Simulation summary

crystal & symmetry & system & method & remark & result \\
\hline
NaFePtO4 & Pmc21 & - & Boltzmann equation in r2SCAN+U & without scattering by spins & r2SCAN+U anisotropy ratio (max/min) of the lattice thermal conductivity at 300 K 3.9; smallest eigenvalue of the κ_lat tensor (r2SCAN+U, T = 300 K) 5.97 W/(m·K); r2SCAN+U BTE lattice thermal conductivity κ_lat at 300 K, averaged over x, y and z 12.11 W/(m·K) \\
calcium neptunate & Cmmm & temperature: 300 & Boltzmann equation in r2SCAN+U & - & r2SCAN+U anisotropy ratio (max/min) of the lattice thermal conductivity at 300 K 2.6; mean fractional phonon linewidth ⟨Γ/ω⟩ at T = 300 K from r²SCAN+U 2.7 %; wave-like tunneling fraction of the lattice thermal conductivity at 300 K from the Boltzmann transport equation with r2SCAN+U 3.00 % \\